Simulation summary

crystal; space group; system; functional; ionization potential [eV]
Mg2ZnO3; Immm; (010) surface, slab thickness = 4.3 Å; PBEsol+D3(BJ); 4.98